[r2SCAN+rVV10 shifted to the HSE06 gap] tetragonal Cs2CaCdBi2 in No. 115: calculated onset above band gap = 0.14 eV, onset of direct absorption at 10 per μm = 1.97 eV, direct absorption at 589 nm = 25 per μm, efficiency of an ideal solar cell 0.5 μm thick by direct absorption = 22.1 %
[r2SCAN+rVV10 shifted to the HSE06 gap] Fr2PuO3 in Cmc21: refractive index at long wavelengths = 1.91, electronic permittivity = 3.63, refractive index at 589 nm = 1.95, birefringence at long wavelengths = 0.086, birefringence at 589 nm = 0.104, Abbe number = 29
[r2SCAN+rVV10] Tl3MnHf2Se6 in C2/m: net moment = 0.40 μB/atom
[hybrid DFT (HSE06)] Cs2HfF6 in P-3m1: calculated band gap = 9.58 eV
[DFT (r2SCAN)] Li4Y5Tl4 in I4/m: magnetisation = 0.044 T, spin polarisation at Fermi level = 58 %
[DFT (r2SCAN)] Li2Mg2RuPdSn2 in P-4m2: energy of formation = -0.43 eV/atom
[DFT (r2SCAN)] CaBe2Ge2-type LaNi2As2: interband ε2 (3 eV) = 10, interband ε2 (5 eV) = 7.9
[r2SCAN+rVV10] Ba3Zn in Cmcm: density = 4.12 g/cm³
[r2SCAN+rVV10] monoclinic C28H32CdO9 in No. 5: electron mass (along b) = 1.6 m_e, electron mass (along c) = 6.0 m_e
[DFT (r2SCAN)] tetragonal Sc2MgHfN in No. 123: calculated band gap with spin-orbit coupling = 0.00 eV
[DFT (r2SCAN)] cubic Nb4Al2C in No. 227: mean Bader basin volume (Nb) = 16.7 Å³, mean Bader basin volume (Al) = 14.2 Å³, mean Bader basin volume (C) = 12.4 Å³
[DFT (r2SCAN)] hexagonal U2Fe12P7 in No. 174: band centre from the Fermi level (filled shells, P 3p) = -5.35 eV